First-principles data

Compound  Space group  System  Method  Result
LiBi intermetallic  #123  (110) surface, slab thickness = 9.4 Å  PET-MAD-S 1.6 (machine-learned potential)  γ_surf 0.4 J m-2
In₃PSb₂  #156  point defect Sn_In (next to 1 P and 3 Sb), sublattice concentration 1/12  PBE+D3(BJ)  substitutional energy 0.5 eV
TiSnS₃Se  #156  point defect Zr_Ti (next to 3 S and 3 Se), sublattice concentration 1/6  r2SCAN+D3(BJ)  length of lattice vector a 3.602 angstrom; lattice parameter c 23.86 angstrom; ⟨dNN⟩ (dopant site, 6-fold coordination) 2.611 angstrom; per-atom volume change ΔV/V0 1.277 %
(010)-oriented PdNiGeSi surface  #31  slab thickness = 5.7 Å  DFT-r2SCAN  electronic density of states near the Fermi level (within about 0.2 eV) 0.479 states/eV per atom